First-principles data

protolysis transition state (ZrCl4 + (CH3)3CNH2 → Zr((CH3)3CNH)Cl3 + HCl, gas phase), singlet path by ωB97X-D3(BJ) → length of the forming H–Cl bond 1.29 Å, Mayer's bond order for the nascent hydrogen-chlorine bond 0.93
gas-phase reaction HfCpCl3 + Si(NH2)(OSiH3)3 → Hf(NHSi(OSiH3)3)CpCl2 + HCl, second reactant: a molecular model of an amino group on oxide; surface modeled: silicon oxynitride by ωB97X-D3(BJ) → interatomic distance R(H-Cl) of the newly created bond in the second product 1.28 Å, Mayer's bond order for the new hydrogen-chlorine bond in the second-listed product 0.99
protolysis transition state (HfCl4 + HN(CH3)2 → Hf(N(CH3)2)Cl3 + HCl, gas phase), singlet path by ωB97X-D3(BJ) → length of the forming H–Cl bond 1.31 Å, Mayer's bond order for the nascent hydrogen-chlorine bond 0.90
pre-reactive complex for the protonolysis reaction Mo(OH)2Cl3 + H2O → Mo(OH)3Cl2 + HCl in the gas phase, doublet by ωB97X-D3(BJ) → r_H–Cl (bond formed during the reaction) 2.66 Å, Mayer bond order of the H–Cl bond formed in the reaction 0.04
the reactant complex of the gas-phase protolysis Sc(CH3O)2Cl + CH3OH → Sc(CH3O)3 + HCl, singlet by ωB97X-D3(BJ) → r_H–Cl (bond formed during the reaction) 2.69 Å, Mayer bond order of the H–Cl bond formed in the reaction 0.03
the product complex of the gas-phase protolysis TiHCl3 + H2 → TiH2Cl2 + HCl, singlet by ωB97X-D3(BJ) → r_H–Cl (bond formed during the reaction) 1.29 Å, Mayer bond order of the H–Cl bond formed in the reaction 0.94
the transition state of the gas-phase silylation CoCl2 + SiH2Cl2 → Co(SiHCl2)Cl + HCl, quartet path by ωB97X-D3(BJ) → length of the forming H–Cl bond 1.29 Å, Mayer's bond order for the nascent hydrogen-chlorine bond 0.95